Formula & Case & Functional & Distance from the Cd atom to its nearest neighbour, S (charge +1) [Å] & Displacement of the Cd atom from the lattice site (charge +1) [Å] & Distance from the Cd atom to its nearest neighbour, S (charge -1) [Å] & Displacement of the Cd atom from the lattice site (charge -1) [Å] \\
\hline
stibnite (antimony trisulfide) & Cd substituting for Sb, Wyckoff position 4c, coordinated by 6 S at an average distance of 2.84 Å & DFT-HSE06 & 2.56 & 0.87 & 2.54 & 0.53 \\